Relaxed structures from a DFT study of interstitial Cu at the Al core of the perfect 60° dislocation in AlAs (F-43m)

They can include metastable forms and reference structures, such as a clean host or a free molecule. Learned potentials proposed many of the starting structures, and made any amorphous part.

The defect in the dipole's cell (Al288As288Cu, charge +1), relaxed in r2SCAN:
577
Lattice="18.933 -19.7561 -0.9002 22.6942 19.7561 0.4501 0 0 16.0645" pbc="T T T"
As 24.772 -0.44 -0.268
As 23.011 -3.708 -0.018
Al 18.323 -2.872 -0.029
Al 25.312 -2.864 -0.014
Cu 31.392 -0.692 0.038
As 20.881 -6.99 0.146
Al 23.188 -6.17 0.119
As 16.084 -3.747 0.067
As 30.367 -3.214 0.133
As 20.673 -16.871 0.209
Al 23.049 -16.034 0.205
As 23.212 -13.562 0.229
Al 25.573 -12.764 0.239
As 25.63 -10.263 0.212
Al 20.944 -9.452 0.211
Al 27.975 -9.425 0.246
As 27.988 -6.877 0.176
Al 16.264 -6.19 0.217
Al 30.34 -5.987 0.236
Al 16.177 -16.031 0.266
As 16.301 -13.584 0.327
Al 18.607 -12.74 0.262
As 18.638 -10.285 0.263
Al 14.07 -9.487 0.389
As 14.007 -7.062 0.396
Al 11.621 -3.011 0.425
Al 33.024 -2.821 0.43
As 11.114 -0.631 0.353
As 11.782 -10.304 0.516
Al 9.46 -6.379 0.625
As 40.483 -0.434 0.608
Al 36.192 0.471 0.61
As 7.141 -7.067 0.734
As 33.842 -0.456 0.692
As 9.448 -3.996 0.754
As 36.559 2.887 0.782
Al 5.168 -2.844 0.888
Al 34.489 7.045 0.906
Al 32.157 3.966 0.979
As 32.168 6.356 1.01
As 5.748 -0.429 1.082
Al 8.189 0.339 1.08
Al 1.233 0.449 1.053
As 8.856 2.759 1.131
As 29.886 3.172 1.117
Al 29.844 10.278 1.112
Al 11.357 3.463 1.246
As 11.331 6.015 1.227
Al 27.58 7.071 1.188
As 13.673 9.463 1.238
As 27.544 9.494 1.206
As 25.322 6.193 1.306
Al 13.66 6.935 1.295
As 20.682 9.449 1.33
Al 16.024 10.272 1.307
Al 22.989 10.291 1.303
As 23.049 12.75 1.331
As 16.094 12.763 1.307
Al 18.456 13.564 1.348
Al 25.357 13.606 1.289
As 16.243 2.846 1.424
Al 25.444 3.751 1.368
As 18.408 6.154 1.367
Al 20.717 6.985 1.361
As 18.662 16.034 1.408
As 25.539 16.06 1.371
Al 21.044 16.886 1.414
As 14.408 -0.526 1.521
As 23.207 2.862 1.465
Al 18.551 3.687 1.456
Al 16.649 0.392 1.627
Al 30.243 0.85 1.596
As 21.341 -0.438 1.717
Al 23.598 0.426 1.713
As 28.175 -0.324 1.776
As 19.51 -3.715 2.001
As 26.613 -3.642 2.035
Al 21.786 -2.876 1.962
As 24.405 -6.97 2.14
Al 19.701 -6.17 2.147
Al 14.911 -2.914 2.055
Al 28.929 -2.692 2.106
Al 19.567 -16.031 2.227
Al 22.062 -12.738 2.238
As 22.112 -10.269 2.221
Al 24.441 -9.45 2.212
As 17.42 -7.015 2.225
Al 26.728 -6.122 2.168
As 17.232 -16.898 2.267
As 19.732 -13.571 2.264
Al 15.189 -12.747 2.349
As 29.124 -10.314 2.27
Al 17.49 -9.464 2.276
As 31.485 -6.867 2.277
As 15.202 -10.31 2.381
Al 12.862 -6.266 2.421
Al 33.876 -6.151 2.415
As 12.735 -3.849 2.415
Al 10.631 -9.535 2.546
As 34.047 -3.67 2.491
Al 36.487 -2.873 2.523
As 10.603 -7.135 2.608
Al 39.435 0.428 2.639
Al 32.661 0.632 2.576
As 37.055 -0.448 2.662
Al 6.053 -6.219 2.765
Al 8.445 -3.107 2.799
Al 35.499 3.767 2.808
As 6.132 -3.785 2.873
As 33.2 3.008 2.912
As 35.585 6.194 2.888
Al 31.025 7.107 3.046
As 9.012 -0.734 3.103
As 2.303 -0.413 3.055
Al 4.684 0.441 3.087
As 5.247 2.873 3.111
Al 7.68 3.63 3.135
As 30.997 9.512 3.101
Al 28.746 3.905 3.168
As 7.79 6.126 3.153
As 28.734 6.313 3.187
Al 10.162 6.906 3.216
Al 12.506 10.337 3.225
Al 26.413 10.313 3.23
As 12.66 2.733 3.285
As 14.882 6.134 3.324
Al 24.168 7.014 3.321
As 17.195 9.447 3.323
As 24.126 9.463 3.304
Al 19.526 10.269 3.339
As 26.443 12.75 3.282
Al 21.928 13.579 3.348
Al 13.126 0.267 3.43
As 26.574 2.932 3.398
Al 14.985 3.645 3.395
As 21.886 6.163 3.374
Al 17.213 6.967 3.364
As 19.597 12.738 3.354
As 22.135 16.039 3.413
Al 24.477 16.912 3.394
As 19.76 2.862 3.487
Al 22.038 3.708 3.462
As 17.872 -0.44 3.68
Al 20.137 0.414 3.686
Al 27.006 0.538 3.741
As 24.8 -0.425 3.763
As 23.016 -3.703 3.998
Al 18.322 -2.873 3.987
Al 25.32 -2.856 4.005
Al 23.189 -6.167 4.134
As 16.084 -3.748 4.083
As 20.674 -16.874 4.227
Al 23.047 -16.037 4.222
As 23.208 -13.567 4.245
As 25.621 -10.277 4.228
Al 20.942 -9.453 4.227
As 20.882 -6.99 4.161
As 27.967 -6.916 4.193
Al 16.264 -6.191 4.233
As 30.336 -3.414 4.157
Al 16.135 -16.05 4.28
As 16.289 -13.598 4.343
Al 25.567 -12.772 4.255
Al 18.597 -12.747 4.277
As 18.635 -10.29 4.278
Al 27.961 -9.44 4.264
Al 30.295 -5.982 4.256
Al 14.069 -9.491 4.404
As 14.007 -7.065 4.411
Al 11.622 -3.01 4.441
As 11.115 -0.63 4.37
As 11.781 -10.312 4.53
Al 32.865 -2.759 4.464
Al 9.461 -6.377 4.642
As 40.499 -0.443 4.631
Al 35.925 0.447 4.643
As 33.485 -0.345 4.656
As 7.142 -7.063 4.751
As 9.449 -3.995 4.77
As 36.512 2.853 4.794
Al 5.167 -2.845 4.905
Al 34.488 7.035 4.918
Al 32.181 3.919 4.966
As 32.174 6.321 5.018
As 5.745 -0.43 5.099
Al 8.187 0.339 5.096
Al 1.238 0.447 5.07
As 8.854 2.759 5.147
As 29.921 3.103 5.12
Al 29.845 10.283 5.13
As 11.329 6.015 5.242
Al 27.574 7.09 5.209
As 27.542 9.507 5.226
Al 11.356 3.463 5.261
As 25.32 6.2 5.329
Al 13.659 6.937 5.31
As 20.683 9.449 5.348
As 13.671 9.464 5.252
Al 16.021 10.272 5.323
Al 22.99 10.291 5.321
As 23.049 12.749 5.349
As 16.094 12.76 5.328
Al 25.358 13.601 5.309
As 16.244 2.846 5.441
Al 25.435 3.759 5.406
As 18.409 6.156 5.385
Al 20.718 6.986 5.38
Al 18.455 13.564 5.365
As 18.663 16.03 5.426
As 25.539 16.057 5.389
Al 21.043 16.881 5.432
As 14.408 -0.526 5.538
As 23.201 2.863 5.488
Al 18.553 3.688 5.474
Al 16.649 0.393 5.644
As 21.339 -0.439 5.733
Al 23.595 0.426 5.727
As 28.247 -0.361 5.764
As 19.511 -3.714 6.017
Al 21.788 -2.876 5.977
As 26.611 -3.652 6.052
Al 14.911 -2.914 6.071
Al 28.949 -2.759 6.108
Al 30.213 0.932 6.115
Al 19.555 -16.034 6.238
As 22.107 -10.272 6.237
Al 24.436 -9.455 6.227
As 17.421 -7.013 6.241
As 24.398 -6.975 6.157
Al 19.702 -6.169 6.162
Al 26.722 -6.134 6.179
As 17.218 -16.903 6.273
As 19.726 -13.575 6.278
Al 22.056 -12.741 6.253
As 29.122 -10.321 6.286
Al 17.492 -9.461 6.292
As 31.477 -6.881 6.283
Al 15.194 -12.741 6.365
As 15.205 -10.305 6.397
Al 12.862 -6.267 6.436
Al 33.861 -6.137 6.422
As 12.735 -3.849 6.431
As 34.027 -3.653 6.464
Al 36.467 -2.869 6.53
Al 10.632 -9.537 6.559
As 10.603 -7.136 6.624
As 37.014 -0.443 6.623
Al 39.399 0.425 6.627
Al 6.054 -6.221 6.783
Al 8.446 -3.108 6.816
Al 32.644 0.693 6.772
Al 35.519 3.784 6.826
As 6.133 -3.787 6.889
As 33.229 3.054 6.949
As 35.593 6.207 6.906
Al 31.034 7.098 7.049
As 9.012 -0.735 7.119
As 2.302 -0.414 7.074
Al 4.684 0.44 7.105
As 5.246 2.872 7.128
Al 28.767 3.919 7.144
As 31 9.504 7.113
Al 7.679 3.629 7.152
As 7.788 6.123 7.169
As 28.738 6.321 7.196
Al 10.16 6.904 7.233
Al 12.504 10.337 7.243
As 12.659 2.733 7.3
As 14.88 6.135 7.339
Al 24.17 7.017 7.343
As 17.192 9.447 7.34
As 24.127 9.464 7.324
Al 26.418 10.304 7.259
As 26.446 12.743 7.303
Al 13.125 0.266 7.446
As 26.602 2.909 7.402
Al 14.984 3.645 7.41
As 21.889 6.163 7.394
Al 17.211 6.968 7.38
Al 19.523 10.27 7.355
As 19.594 12.739 7.371
Al 21.926 13.579 7.366
As 22.134 16.038 7.432
Al 24.475 16.913 7.41
As 19.761 2.862 7.506
Al 22.039 3.707 7.484
As 17.873 -0.439 7.697
Al 20.14 0.415 7.704
Al 27.019 0.493 7.721
As 24.8 -0.434 7.77
As 23.013 -3.707 8.014
Al 18.323 -2.872 8.003
Al 25.317 -2.865 8.017
Al 23.186 -6.17 8.15
As 16.084 -3.747 8.099
As 20.664 -16.874 8.239
Al 23.042 -16.038 8.236
As 25.619 -10.279 8.244
Al 20.94 -9.454 8.243
As 20.879 -6.992 8.178
As 27.969 -6.918 8.206
Al 16.265 -6.19 8.249
As 30.352 -3.421 8.176
Al 16.143 -16.049 8.296
As 23.205 -13.568 8.26
Al 25.565 -12.774 8.27
Al 18.598 -12.747 8.294
As 18.635 -10.29 8.295
Al 27.96 -9.442 8.277
Al 30.303 -5.992 8.265
As 16.293 -13.597 8.358
Al 14.07 -9.488 8.42
As 14.008 -7.063 8.428
As 11.114 -0.633 8.385
As 11.782 -10.306 8.547
Al 11.621 -3.013 8.457
Al 32.896 -2.772 8.467
As 40.466 -0.436 8.633
Al 9.461 -6.381 8.657
As 33.619 -0.385 8.703
Al 35.992 0.432 8.655
As 7.142 -7.073 8.767
As 9.448 -3.998 8.786
As 36.53 2.851 8.809
Al 5.169 -2.845 8.92
Al 34.49 7.042 8.932
Al 32.184 3.945 8.981
As 32.172 6.341 9.04
As 5.752 -0.431 9.114
Al 8.191 0.338 9.112
Al 1.22 0.447 9.081
As 29.919 3.12 9.121
Al 29.848 10.271 9.145
As 8.856 2.758 9.162
Al 27.595 7.05 9.243
Al 11.356 3.463 9.278
As 11.33 6.013 9.259
As 25.329 6.19 9.345
Al 13.659 6.936 9.327
As 13.67 9.461 9.269
As 27.551 9.477 9.252
Al 16.017 10.278 9.337
Al 22.988 10.291 9.338
As 16.085 12.769 9.336
Al 25.357 13.605 9.323
Al 25.46 3.749 9.409
As 18.407 6.154 9.4
Al 20.715 6.986 9.394
As 20.681 9.449 9.362
As 23.049 12.749 9.363
Al 18.447 13.569 9.379
As 18.651 16.037 9.436
As 25.541 16.058 9.402
Al 21.032 16.885 9.445
As 16.241 2.846 9.457
As 23.219 2.862 9.504
Al 18.549 3.687 9.489
As 14.406 -0.527 9.554
As 21.348 -0.437 9.749
Al 16.646 0.393 9.659
Al 23.608 0.424 9.74
As 28.246 -0.368 9.768
Al 30.258 0.89 9.948
As 19.51 -3.713 10.033
Al 21.787 -2.876 9.992
As 26.61 -3.655 10.066
Al 14.91 -2.915 10.087
Al 28.948 -2.763 10.109
Al 24.436 -9.456 10.242
As 24.398 -6.976 10.172
Al 19.702 -6.168 10.179
Al 26.722 -6.136 10.191
As 17.223 -16.901 10.293
Al 19.559 -16.033 10.256
As 19.728 -13.574 10.295
Al 22.058 -12.741 10.269
As 22.107 -10.272 10.253
As 29.122 -10.321 10.301
Al 17.493 -9.46 10.308
As 17.422 -7.012 10.258
As 31.478 -6.884 10.301
Al 15.197 -12.739 10.379
As 15.206 -10.303 10.414
Al 33.861 -6.141 10.44
As 12.734 -3.851 10.447
Al 12.861 -6.268 10.452
As 34.025 -3.654 10.492
Al 10.631 -9.54 10.576
As 10.602 -7.139 10.641
Al 36.468 -2.874 10.55
As 37.027 -0.447 10.663
Al 39.412 0.426 10.657
Al 32.649 0.699 10.704
Al 6.054 -6.221 10.796
Al 8.445 -3.108 10.832
Al 35.525 3.789 10.829
As 6.133 -3.787 10.905
As 35.595 6.21 10.92
As 33.236 3.054 10.956
As 9.012 -0.735 11.136
As 2.305 -0.413 11.077
Al 4.685 0.441 11.115
As 5.246 2.872 11.141
Al 31.034 7.093 11.075
As 30.998 9.499 11.134
Al 7.679 3.629 11.166
Al 28.816 3.825 11.217
As 7.788 6.123 11.184
As 28.762 6.249 11.237
Al 10.16 6.904 11.248
As 12.659 2.733 11.317
As 24.126 9.461 11.337
Al 12.504 10.335 11.259
Al 26.413 10.311 11.263
As 26.443 12.748 11.315
As 26.61 2.915 11.428
Al 14.983 3.645 11.427
As 14.879 6.135 11.357
As 21.886 6.162 11.406
Al 17.211 6.967 11.395
Al 24.168 7.011 11.354
As 17.192 9.446 11.35
Al 19.523 10.269 11.369
As 19.596 12.737 11.38
Al 21.927 13.579 11.378
As 22.137 16.038 11.438
Al 24.477 16.913 11.422
Al 13.125 0.266 11.463
As 19.76 2.861 11.518
Al 22.038 3.707 11.492
As 17.871 -0.44 11.711
Al 20.137 0.414 11.715
Al 27.034 0.512 11.726
As 24.817 -0.431 11.786
As 23.013 -3.705 12.029
Al 18.322 -2.872 12.019
Al 25.316 -2.864 12.028
As 16.083 -3.748 12.115
As 20.882 -6.99 12.194
As 27.967 -6.918 12.221
Al 23.189 -6.169 12.166
As 30.334 -3.422 12.194
As 20.676 -16.872 12.253
Al 16.15 -16.045 12.313
Al 23.049 -16.036 12.251
As 23.209 -13.566 12.276
Al 25.568 -12.772 12.286
Al 18.601 -12.745 12.31
As 18.637 -10.288 12.311
As 25.621 -10.277 12.259
Al 20.943 -9.453 12.26
Al 27.961 -9.441 12.291
Al 16.263 -6.191 12.265
Al 30.296 -5.989 12.274
As 16.294 -13.593 12.375
Al 14.068 -9.491 12.436
As 14.006 -7.065 12.444
As 11.114 -0.632 12.403
Al 11.621 -3.012 12.474
Al 32.865 -2.787 12.487
As 11.779 -10.313 12.563
As 40.51 -0.444 12.637
Al 9.46 -6.379 12.673
As 33.536 -0.365 12.698
Al 35.987 0.456 12.671
As 7.141 -7.066 12.782
As 9.448 -3.996 12.803
As 36.525 2.866 12.826
Al 5.167 -2.844 12.936
Al 34.489 7.034 12.948
Al 32.195 3.921 12.992
As 5.745 -0.429 13.13
Al 8.186 0.339 13.128
Al 1.246 0.448 13.092
As 32.172 6.319 13.062
As 8.854 2.759 13.179
As 29.995 2.961 13.217
Al 27.579 7.074 13.229
Al 29.844 10.279 13.159
Al 11.355 3.463 13.294
As 11.329 6.015 13.276
Al 13.658 6.937 13.345
As 13.67 9.465 13.288
As 27.544 9.495 13.253
As 16.097 12.756 13.344
Al 25.356 13.606 13.338
Al 25.445 3.744 13.429
As 18.407 6.155 13.415
As 25.323 6.188 13.356
Al 20.715 6.986 13.41
As 20.681 9.45 13.378
Al 16.022 10.269 13.351
Al 22.988 10.292 13.351
As 23.047 12.751 13.378
Al 18.457 13.56 13.392
As 18.672 16.026 13.442
As 25.537 16.06 13.419
As 16.243 2.846 13.472
As 23.206 2.861 13.513
Al 18.551 3.688 13.503
Al 21.05 16.881 13.456
As 14.408 -0.527 13.57
Al 16.649 0.393 13.675
Al 23.597 0.425 13.744
As 21.34 -0.44 13.759
As 28.232 -0.344 13.791
As 19.51 -3.714 14.049
Al 21.786 -2.877 14.008
As 26.603 -3.649 14.082
Al 14.911 -2.914 14.104
Al 28.923 -2.724 14.109
As 24.403 -6.972 14.19
Al 19.702 -6.168 14.194
Al 26.726 -6.127 14.204
As 17.236 -16.897 14.305
Al 19.57 -16.03 14.27
As 19.733 -13.571 14.311
Al 22.063 -12.738 14.285
As 22.111 -10.269 14.27
As 29.124 -10.313 14.318
Al 17.493 -9.46 14.324
Al 24.44 -9.451 14.259
As 17.421 -7.012 14.273
As 31.489 -6.863 14.31
Al 15.2 -12.737 14.396
As 15.205 -10.302 14.43
Al 33.884 -6.158 14.447
Al 30.221 0.814 14.394
Al 12.861 -6.267 14.469
As 12.735 -3.85 14.463
As 34.067 -3.678 14.466
Al 10.631 -9.537 14.592
Al 36.505 -2.88 14.555
As 37.089 -0.454 14.63
Al 39.458 0.428 14.648
As 10.602 -7.137 14.656
Al 6.053 -6.219 14.813
Al 8.445 -3.107 14.848
Al 32.965 0.717 14.807
As 6.132 -3.785 14.921
Al 35.546 3.797 14.858
As 35.594 6.215 14.941
As 33.23 3.094 15.007
As 2.302 -0.411 15.103
Al 4.684 0.442 15.136
Al 31.027 7.103 15.083
As 30.997 9.508 15.146
As 9.011 -0.734 15.151
As 5.247 2.874 15.159
Al 7.68 3.631 15.184
Al 28.773 3.902 15.164
As 7.79 6.127 15.201
As 28.737 6.308 15.217
As 12.659 2.733 15.333
Al 10.162 6.907 15.267
Al 12.506 10.338 15.28
Al 26.413 10.31 15.278
As 26.443 12.747 15.33
As 26.602 2.904 15.432
Al 14.984 3.644 15.443
As 14.881 6.134 15.372
As 21.886 6.162 15.421
Al 17.212 6.967 15.412
Al 24.168 7.014 15.366
As 17.194 9.447 15.37
As 24.125 9.463 15.351
Al 19.524 10.269 15.387
As 19.596 12.738 15.401
Al 21.927 13.58 15.396
Al 24.476 16.915 15.441
Al 13.125 0.266 15.478
As 19.759 2.861 15.534
Al 22.036 3.706 15.509
As 22.135 16.04 15.461
As 17.874 -0.44 15.728
Al 20.141 0.414 15.733
Al 26.984 0.484 15.761
